First-principles data

Within r2SCAN meta-GGA, Al substituting for Mn in H4MnO2Cl2 (space group C2/m) (1 in 4) (remark: not the ground state) is found to have a net spin magnetization integrated over the cell of 14 Bohr magnetons and a largest local spin magnetic moment μ$_{spin}$ of 3.929 Bohr magnetons.
Within PBE+D3(BJ), arsenic on the sulfur site (site 2 of 3) in ordered GaSe$_{0.25}$S$_{0.75}$ (space group P3m1, no. 156) (sublattice concentration 1/12) (remark: doubtful: the moment doesn't fit the electron count, so bands are partly filled on this k-mesh) is found to have a net spin magnetization integrated over the cell of 0.562 Bohr magnetons and a largest local spin magnetic moment μ$_{spin}$ of 0.092 Bohr magnetons.
Within HSE06 hybrid DFT, phosphorus on the sulfur site in niningerite (MgS) (sublattice concentration 1/27) is found to have a net spin magnetization integrated over the cell of 1 Bohr magnetons and a largest local spin magnetic moment μ$_{spin}$ of 0.286 Bohr magnetons.
Within DFT (PBE), a neutral Zn vacancy in Be3ZnO4 (space group I-42m) (under +0.5% of biaxial strain in the (001) plane, 32-atom cell) is found to have a net spin magnetization integrated over the cell of 2 Bohr magnetons and a largest local spin magnetic moment μ$_{spin}$ of 0.288 Bohr magnetons.
A neutral oxygen-site vacancy (site 3 of 3) in Ruddlesden–Popper Ti$_2$Sr$_3$O$_7$ (space group I4/mmm, no. 139) (48 atoms/cell) was studied in DFT (PBE) (remark: doubtful: the moment doesn't fit the electron count, so bands are partly filled on this k-mesh), where its net spin magnetization integrated over the cell equals 0.894 Bohr magnetons and its largest local spin magnetic moment μ$_{spin}$ equals 0.084 Bohr magnetons.
Indium on the germanium site in GeSi$_2$N$_4$ (space group Imma, no. 74) (sublattice concentration 1/4) was studied in DFT (PBE) (remark: doubtful), where its net spin magnetization integrated over the cell equals 0.105 Bohr magnetons and its largest local spin magnetic moment μ$_{spin}$ equals 0.016 Bohr magnetons.
Within LAK, a neutral sodium-on-yttrium antisite defect in YNaS$_2$ (space group R-3m, no. 166) (28 atoms/cell) (remark: doubtful: the moment doesn't fit the electron count, so bands are partly filled on this k-mesh) is found to have a net spin magnetization integrated over the cell of 1.63 Bohr magnetons and a largest local spin magnetic moment μ$_{spin}$ of 0.121 Bohr magnetons.
Carbon on the nitrogen site (next to 3 Ge) in ordered Ge$_{1.5}$Si$_{1.5}$N$_4$ (space group R3, no. 146) (sublattice concentration 1/16) was studied in DFT (PBEsol), where its net spin magnetization integrated over the cell equals 0.999 Bohr magnetons and its largest local spin magnetic moment μ$_{spin}$ equals 0.365 Bohr magnetons.
Within PBE0, a neutral sulfur-site vacancy (site 3 of 3) in ordered WS$_{1.5}$Te$_{0.5}$ (space group P3m1, no. 156) (24 atoms/cell) (remark: doubtful) is found to have a net spin magnetization integrated over the cell of 0.006 Bohr magnetons.
Within DFT-LDA, a neutral magnesium-site vacancy in MgCaAsBr (space group Pmm2, no. 25) (32 atoms/cell) is found to have a net spin magnetization integrated over the cell of 1.998 Bohr magnetons and a largest local spin magnetic moment μ$_{spin}$ of 0.695 Bohr magnetons.
Within DFT (PBE), aluminum on the tin site in vacancy-ordered double perovskite SnCs$_2$Cl$_6$ (space group Fm-3m, no. 225) (sublattice concentration 1/4) is found to have a net spin magnetization integrated over the cell of 1 Bohr magnetons and a largest local spin magnetic moment μ$_{spin}$ of 0.068 Bohr magnetons.
Within PBE+U, niobium on the titanium site in TiZrBa$_2$O$_6$ (space group Fm-3m, no. 225) (sublattice concentration 1/4) (remark: doubtful) is found to have a net spin magnetization integrated over the cell of 0.002 Bohr magnetons and a largest local spin magnetic moment μ$_{spin}$ of 0.000 Bohr magnetons.
Nitrogen on the sulfur site in ordered Li$_2$S$_{0.5}$Se$_{0.5}$ (space group R-3m, no. 166) (sublattice concentration 1/4) was studied in DFT (PBE) (remark: doubtful: the moment doesn't fit the electron count, so bands are partly filled on this k-mesh), where its net spin magnetization integrated over the cell equals 0.892 Bohr magnetons and its largest local spin magnetic moment μ$_{spin}$ equals 0.406 Bohr magnetons.
Bi substituting for Te in wurtzite ZnTe (space group P63mc) (1 in 18) was studied in PBE0 (remark: doubtful), where its net spin magnetization integrated over the cell equals 1 Bohr magnetons.
Tantalum on the molybdenum site in MoCaO$_4$ (space group I4$_1$/a, no. 88) (25% Ta substitution) was studied in DFT (PBEsol) (remark: doubtful), where its net spin magnetization integrated over the cell equals 0.001 Bohr magnetons and its largest local spin magnetic moment μ$_{spin}$ equals 0.001 Bohr magnetons.
Within LAK, antimony on the sulfur site in B$_2$S$_2$Te (space group I4$_1$md, no. 109) (sublattice concentration 1/12) (remark: doubtful) is found to have a net spin magnetization integrated over the cell of 0.333 Bohr magnetons and a largest local spin magnetic moment μ$_{spin}$ of 0.062 Bohr magnetons.